DFT results

Au₂Zn₂Al [P2/c, No. 13], Ge_Al, 1 in 6 by r2SCAN => ΔE_sub 1.1 eV
NiAl [I4₁/amd, No. 141], Ga_Al, 1 in 18 by r2SCAN+rVV10 => ΔE_sub 0.4 eV
Zr₃Pd₄ [R3̄, No. 148], Cu_Pd (site 2 of 3), 1 in 16 by r2SCAN+SOC (remark: doubtful: it includes the strain energy of another functional's geometry) => ΔE_sub 1.2 eV
Au₂Zn₃ [P3̄m1, No. 164], Ni_Au, 1 in 18 by LDA (remark: doubtful: it includes the strain energy of another functional's geometry) => ΔE_sub 0.0 eV
Sb4Te3 [C2/m], P substituting for Te (site 2 of 3), 1 in 18 by HSE06+D3(BJ) (remark: doubtful: it includes the strain energy of another functional's geometry) => ΔE_sub 0.7 eV
Ba2Ag2SeTeF2 [P4mm], Br substituting for Se, 1 in 4 by HSE06 (remark: doubtful: it includes the strain energy of another functional's geometry) => ΔE_sub 1.0 eV
delafossite AgAlO2 [R-3m], H substituting for O, 1 in 14 by SevenNet-0 (machine-learned potential) => ΔE_sub 3.1 eV
In₂Ge₂O₇ [Fd3̄m, No. 227], Te_O (2-fold site), 1 in 28 by optB88-vdW (remark: doubtful: it includes the strain energy of another functional's geometry) => ΔE_sub 7.5 eV
Hg2Ge2P3As [C2], Si substituting for P (site 2 of 2), 1 in 12 by r2SCAN => ΔE_sub 1.0 eV
chalcopyrite ZnSiAs₂, Te_As, 1 in 16 by PET-OMAD-S (machine-learned potential) => ΔE_sub 0.5 eV
FeSi-type RuSi [P213], Mo substituting for Si, 1 in 16 by PBEsol => ΔE_sub 2.3 eV
ilmenite-type NiTiO₃, Sc_Ti, 1 in 8 by r2SCAN (remark: not the ground state) => ΔE_sub 1.0 eV
Ti₂Pd₂Ni₂InAl [P4̄m2, No. 115], Fe_Pd, 1 in 8 by r2SCAN => ΔE_sub 1.1 eV
Zr₃TiSeTe₇ [P3m1, No. 156], Bi_Te (site 6 of 7), 1 in 21 by r2SCAN+rVV10 => ΔE_sub 1.7 eV
D024 TiPd₃ [P6₃/mmc, No. 194], In_Pd (site 2 of 2), 1 in 36 by SevenNet-0 (machine-learned potential) => ΔE_sub 0.5 eV
HfTi3Al2C2 [P3m1], Nb substituting for Ti (site 3 of 3), 1 in 12 by r2SCAN => ΔE_sub 0.2 eV
PtCu3 [Pm-3m], Be substituting for Cu, 1 in 24 by MACE-MPA-0 (machine-learned potential) => ΔE_sub -0.6 eV
CrVO4-type InPO₄, Tl_In, 1 in 6 by r2SCAN => ΔE_sub 2.9 eV
delafossite LaCuO2 [R-3m], Li substituting for Cu, 1 in 8 by HSE06 => ΔE_sub -1.6 eV
zeta-Nb₂O₅, vanadium dopant on a Nb site, 1 in 8 by PBEsol => ΔE_sub 1.6 eV
B20 PdGa, Al_Ga, 1 in 16 by r2SCAN => ΔE_sub -0.5 eV
CdC₄N₂H₄Cl₂ [C2/m, No. 12], Br_Cl, 1 in 4 by HSE06 => ΔE_sub 0.3 eV
V₂AlC MAX phase, S_C, 1 in 8 by SevenNet-l3i5 (machine-learned potential) => ΔE_sub 1.0 eV
Al6AsSb5 [Cm], Te substituting for Sb (site 4 of 5), 1 in 30 by r2SCAN+D4 (remark: doubtful) => ΔE_sub 0.5 eV